DFT (r2SCAN) gives Y6Se2S3 (R-3m) a formation energy of -1.97 eV/atom.

DFT (r2SCAN) predicts that Li3NdSe3 (lithium neodymium selenide) (R-3) has a density of states effective mass for electrons of 3.3 m0, a NC (300 K) of 1.5e+20 cm^-3, an energy of the next conduction band above the lowest one of 0.14 eV, an effective mass of holes of 0.86 m0, a mdh* of 1.1 m0 and a valence-band effective DOS at 300 K of 2.8e+19 cm^-3.

r2SCAN+rVV10 gives TlSrBr2Cl (Cmcm) a mean atomic volume of 33.1 Å³ per atom.

r2SCAN+rVV10 gives RbLi2TeI (I4mm) an effective mass of holes in the a–b plane of 0.84 m0 and a hole effective mass along [001] of 32 m0.

DFT (r2SCAN) predicts that V4CoIr4 (I4/mmm) has a free-carrier plasma energy without interband screening of 3.77 eV, a minimum unscreened ħω_p over polarizations of 3.11 eV, a fraction of incident sunlight absorbed by an opaque specimen of 36 %, a daylight transmission at 10 nm thickness of 8 %, a spectral width of the hyperbolic regime of 0.00 eV and an avg. Im ε_inter for λ from 800 to 2500 nm of 49.

r2SCAN + SOC gives C14H14Mn2N2O16P2 (P-1) a magnetic anisotropy energy density of 0.031 MJ/m³ and a magnetocrystalline anisotropy energy of 0.047 meV per magnetic atom.

r2SCAN+U predicts that MgFeV(P2O7)2 (P1) has a 3d-projected electron count per Fe site in the occupied bands of 5.6, a band center ε_3d − E_VBM of occupied Fe states of -7.33 eV, a 3d-projected electron count per V site in the occupied bands of 3.0, a band center ε_3d − E_VBM of occupied V states of -2.12 eV, a 3p-projected electron count per P site in the occupied bands of 1.1 and a band center ε_3p − E_VBM of occupied P states of -6.90 eV.

DFT (r2SCAN) predicts that Hf4MnRu3 intermetallic (P4/mmm) has a free-carrier plasma energy without interband screening of 4.58 eV, a minimum unscreened ħω_p over polarizations of 4.21 eV, an energy of the lowest plasmon mode of 13.06 eV, a fraction of incident sunlight absorbed by an opaque specimen of 48 %, a daylight transmission at 10 nm thickness of 19 % and a spectral width of the hyperbolic regime of 0.00 eV.